First-principles data

YAlN2 (yttrium aluminum nitride) (space group Pna21) by LDA → directional harmonic mean hole mass ⟨1/m_h*⟩⁻¹ 1.052 m0
Ag4O12P2TaV (space group Cm) by GGA-PBEsol (remark: doubtful) → directional harmonic mean hole mass ⟨1/m_h*⟩⁻¹ 3.938 m0
ordered As2Te1.5S1.5 (space group Cm) by r²SCAN+D4 → directional harmonic mean hole mass ⟨1/m_h*⟩⁻¹ 0.682 m0
Ga4As2PBi (space group P-42m) by mBJ → directional harmonic mean hole mass ⟨1/m_h*⟩⁻¹ 0.121 m0
SrCuO4 (strontium copper oxide) (space group P-1) by r²SCAN+D3(BJ) (remark: doubtful) → directional harmonic mean hole mass ⟨1/m_h*⟩⁻¹ 3.449 m0
ThNAt (space group P4/nmm), sheet, 1 layer by r²SCAN+rVV10 → directional harmonic mean hole mass ⟨1/m_h*⟩⁻¹ 0.421 m0
ordered Na0.25Li0.75BeSb (space group I4mm) by GGA-PBEsol → directional harmonic mean hole mass ⟨1/m_h*⟩⁻¹ 0.235 m0, Voigt–Reuss–Hill shear modulus 20.53 GPa, E_VRH 52.90 GPa, highest Γ-point phonon frequency of the simulation cell 482.9 cm⁻¹, ΔE_mix vs. P4/nmm NaBeSb and P4/nmm LiBeSb 15.34 meV/atom, Poisson's ratio (Hill) 0.288
Ga2O5Si (space group Cmcm) by r²SCAN+D4 → directional harmonic mean hole mass ⟨1/m_h*⟩⁻¹ 1.501 m0
Rh2P2SeS (space group P21) by r²SCAN (remark: doubtful) → directional harmonic mean hole mass ⟨1/m_h*⟩⁻¹ 0.410 m0
ordered LiAl0.5Ga0.5Te2 (space group I-4) by LDA → directional harmonic mean hole mass ⟨1/m_h*⟩⁻¹ 0.368 m0
ReSeTe (space group P-1) by MS-B86bl → directional harmonic mean hole mass ⟨1/m_h*⟩⁻¹ 0.596 m0
Al2B2GaN5 (space group Imm2) by r²SCAN (remark: doubtful) → directional harmonic mean hole mass ⟨1/m_h*⟩⁻¹ 0.683 m0
Cd4ZnHgS6 (cadmium zinc mercury sulfide) (space group Cm) by r²SCAN → directional harmonic mean hole mass ⟨1/m_h*⟩⁻¹ 0.365 m0, 50th-percentile optical transition energy 5.992 eV, ΔE_mix vs. Imm2 Cd2HgS3 and Imm2 Cd2ZnS3 2.219 meV/atom
ordered CaAl0.75Ga0.25AsO (space group Cm) by HSE06 → directional harmonic mean hole mass ⟨1/m_h*⟩⁻¹ 0.286 m0, ΔE_mix vs. P63mc CaAlAsO and P63mc CaGaAsO 0.716 meV/atom
CaPS3 (space group C2/m) by MS-B86bl (remark: doubtful) → directional harmonic mean hole mass ⟨1/m_h*⟩⁻¹ 1.378 m0
Bi2I2STe (space group Pm) by LDA → directional harmonic mean hole mass ⟨1/m_h*⟩⁻¹ 1.791 m0
Cs2K2HgSb2 (space group R-3m) by TM → directional harmonic mean hole mass ⟨1/m_h*⟩⁻¹ 1.273 m0
AsHRb2Sn (space group P21/m) by GGA-PBEsol → directional harmonic mean hole mass ⟨1/m_h*⟩⁻¹ 0.372 m0
InGa3Se3S (space group Pm), sheet, 1 layer by r²SCAN+D4+SOC (remark: doubtful) → directional harmonic mean hole mass ⟨1/m_h*⟩⁻¹ 4.467 m0
KAuCl2 (space group C2/m) by LDA (remark: doubtful) → directional harmonic mean hole mass ⟨1/m_h*⟩⁻¹ 1.864 m0
K2LaReN4 (space group I-4) by r²SCAN+SOC → directional harmonic mean hole mass ⟨1/m_h*⟩⁻¹ 2.467 m0
BrF2Rb (space group R-3m) by N12 → directional harmonic mean hole mass ⟨1/m_h*⟩⁻¹ 3.271 m0
Ti2Pd2GaSb (titanium palladium gallium antimonide) (space group I-42d) by LDA → directional harmonic mean hole mass ⟨1/m_h*⟩⁻¹ 1.036 m0
BaAgI3 (space group C2/m) by optB88-vdW → directional harmonic mean hole mass ⟨1/m_h*⟩⁻¹ 0.661 m0
Li3Al2GaO6 (lithium aluminum gallium oxide) (space group Cm) by GGA-PBEsol (remark: doubtful) → directional harmonic mean hole mass ⟨1/m_h*⟩⁻¹ 1.397 m0
ordered YCd0.5Mg0.5AsO (space group P-4m2) by HSE06 → directional harmonic mean hole mass ⟨1/m_h*⟩⁻¹ 0.394 m0
Pb2HfZr5O14 (space group Pm) by GGA-PBEsol → directional harmonic mean hole mass ⟨1/m_h*⟩⁻¹ 2.260 m0, ΔE_mix vs. P21/m PbZr3O7 and P21/m PbHf3O7 0.758 meV/atom
ordered Na0.25Li0.75N3 (space group C2/m) by BLYP+D3 → directional harmonic mean hole mass ⟨1/m_h*⟩⁻¹ 2.109 m0
Ag3AuCa2S8Si2 (space group P2) by GGA-PBEsol → directional harmonic mean hole mass ⟨1/m_h*⟩⁻¹ 2.074 m0, 50th-percentile optical transition energy 4.987 eV
Ag2CrO16Sc2W3 (space group P-4m2) by GGA-PBEsol → directional harmonic mean hole mass ⟨1/m_h*⟩⁻¹ 1.932 m0
AlPSiS (space group P3m1), sheet, 3 layers by HLE16 → directional harmonic mean hole mass ⟨1/m_h*⟩⁻¹ 6.676 m0
ordered CuBSTe0.5Se0.5 (space group C2) by GGA-PBEsol (remark: doubtful) → directional harmonic mean hole mass ⟨1/m_h*⟩⁻¹ 0.401 m0